HSE06 predicts that the aluminum indium nitride AlInN2 (P-4m2) (remark: doubtful: it includes the strain energy of another functional's geometry) has an AlN–InN mixing energy (F-43m endmembers as reference) of 64.31 meV per atom.
HSE06 predicts that the aluminum indium nitride AlIn3N4 (P-43m) (remark: doubtful: it includes the strain energy of another functional's geometry) has an AlN–InN mixing energy (F-43m endmembers as reference) of 39.52 meV per atom.